Computed values

We ran RPBE on rescaled rev-vdW-DF2 geometries on a single Pd-for-Ti substitution 5.1 Å under the mixed Si–Ti termination of TiSi(210) (lattice constants b < c < a) (remark: the same calculation in rev-vdW-DF2 missed its lab check on pure metals) and found that its substitution energy (Pd taken from solid Pd, Ti returned to solid Ti) is 1.65 eV.
We ran r2SCAN+rVV10 on rescaled rev-vdW-DF2 geometries on a substitutional H impurity at a lattice site 5.4 Å beneath the (100) surface of Cu (H at the side of the vacancy, vacancy formation included) (remark: the same calculation in rev-vdW-DF2 missed its lab check on pure metals) and found that its substitution energy (H taken from gaseous ½ H2, Cu returned to solid Cu) is 1.31 eV.
When substitutional Ir at the Mo site 0.6 Å below the Si-terminated Mo<sub>3</sub>Si(110) surface is calculated with rev-vdW-DF2 (remark: this method missed its lab check on pure metals), the substitution energy (Ir taken from solid Ir, Mo returned to solid Mo) is -0.07 eV and the segregation energy (from the like site 4.1 Å deep, negative if this site is favored) is -0.79 eV.
We ran PBEsol on r2SCAN geometries on lithium in place of an tungsten atom in amorphous Ru<sub>46</sub>W<sub>28</sub>N<sub>26</sub> (averaged over sites) (remark: not checked against measurements; a learned potential made the glass; only 2 sites gave a value) and found that its substitution energy (against bulk Li and bulk W) is 0.59 eV.
We ran RPBE on rescaled rev-vdW-DF2 geometries on one substitutional Rh at a first-layer Ti site on Si/Ti-terminated TiSi<sub>2</sub>(131) (C54 structure) (lattice parameters a < b < c) (remark: the same calculation in rev-vdW-DF2 missed its lab check on pure metals) and found that its substitution energy (Rh taken from solid Rh, Ti returned to solid Ti) is -0.98 eV and its segregation energy (from the like site 4.6 Å deep, negative if this site is favored) is -1.26 eV.
When a single Sc_Si substitutional defect in the first atomic layer of tetragonal MoSi<sub>2</sub>(110) with mixed Mo/Si termination is calculated with r2SCAN+rVV10 on rescaled rev-vdW-DF2 geometries (remark: the same calculation in rev-vdW-DF2 missed its lab check on pure metals), the substitution energy (Sc taken from solid Sc, Si returned to solid Si) is -0.36 eV and the segregation energy (from the like site 4.5 Å deep, negative if this site is favored) is -1.59 eV.
When lithium in place of an copper atom in amorphous Cu<sub>50</sub>Ta<sub>50</sub> (averaged over sites) is calculated with PBEsol on r2SCAN geometries (remark: not checked against measurements; a learned potential made the glass; only 2 sites gave a value), the substitution energy (against bulk Li and bulk Cu) is 0.64 eV.
When Mg on Ti's site in amorphous Ti38B25N37 (mean over sites) is calculated with PBEsol on r2SCAN geometries (remark: not checked against measurements; a learned potential made the glass), the substitution energy (against bulk Mg and bulk Ti) is 1.70 eV.